Calculated properties

Compound, Symmetry, System, Functional, Remark, Result
HfO2, -, "recoiling O atom, monoclinic baddeleyite structure, axes a < b < c, β = 99°, bonded to 3 Hf, 192-atom cell at 0 K, kicked about 3° off the line of one of its bonds, away from that neighbour, 33° from pointing at a bonded neighbour, 112° from the c axis, on a line that passes 1.0 Å from the O atom 2.3 Å ahead, one trajectory after a recoil of 29.7 eV", r2SCAN molecular dynamics, -, PKA displacement at t = 312.86 fs 3.79 Å; PKA displacement at t = 470.36 fs 3.91 Å
YF3(010), -, "reaction Y* + 3 F* + 3 C2H6(g) → Y vacancy + Y(C2H5)3(g) + 3 HF(g) at a top Y atom (originally bonded to 8 F), 1.66 nm² cell", HSE06-D3(BJ)//r2SCAN+rVV10, r2SCAN+rVV10 missed its lab check on which materials etch, overall reaction energy per atom removed 13.89 eV
GaP, F-43m, "Frank partial of vacancy type, Burgers vector 1/3⟨111⟩, line along ⟨110⟩, fault plane (111), core structure: 5/7 ring, with every atom fourfold, dipole array with cores 16 Å apart", DFT-r2SCAN, not checked against measurements, "(ΔV/V_bulk)_min of the atomic Voronoi cells at the P core -10.3 %; upper limit of the per-atom Voronoi volume change with respect to the perfect crystal, P core 9.7 %"
SiH2OC(CF3)(CHC(CF3)(O))* → hfac* + SiH2* on Ir(111), -, hfac: hexafluoroacetylacetonate, harmonic transition-state theory on rev-vdW-DF2, this method missed its lab check on barriers; further bonds break past the saddle, "log10 of the reverse rate constant in s⁻¹ at 300 °C, per site at unit coverages 9.0"
adlayer of OH on the Si termination of NbSi2(10-12), -, lateral cell area: 1.53 nm², rev-vdW-DF2, not checked against measurements; lies above a mixture of thinner and denser layers in rev-vdW-DF2, "mean formation energy per adsorbate at 5.9 per nm², against H2O(g) and H2(g) -1.10 eV"
Ru(PF3) on CO/Ru(0001) at a precoverage of 5.9 CO/nm², -, lateral cell area: 1.02 nm², rev-vdW-DF2, -, nearest-neighbor distance from adsorbate Ru to surface Ru 2.57 Å; adsorbate Ru–P bond length 2.22 Å; longest F–P bond in the adsorbed species 1.58 Å
product complex of the gas-phase protolysis Cu(Me-amd) + HI → CuI + HMe-amd, -, "singlet; HMe-amd: N,N'-dimethylacetamidine, Me-amd: N,N'-dimethylacetamidinate", r2SCAN-D4//ωB97X-D3(BJ), not checked against measurements, ΔH_298 with respect to the isolated reactants -317.9 kJ/mol
"In-Ga-Zn oxide (amorphous, 3:1:2 metal atomic ratio)", -, "O atom (bonded to 1 In and 2 Ga at 1.89 to 2.13 Å), non-defective cell, melt-quench realization 2", r2SCAN with semicore states, such values missed their lab check; a learned potential made the glass, nuclear quadrupole coupling constant C_Q of ¹⁷O 4.24 MHz